Calculated properties

Crystal	Space group	Functional	C 2p orbital occupancy per atom	Occupied C 2p band centre relative to the VBM [eV]	H 1s orbital occupancy per atom	Occupied H 1s band centre relative to the VBM [eV]	B 2p orbital occupancy per atom	Occupied B 2p band centre relative to the VBM [eV]
C9H16BNS	Cc	r2SCAN+rVV10	3.0	-5.15	0.7	-5.46	2.2	-3.19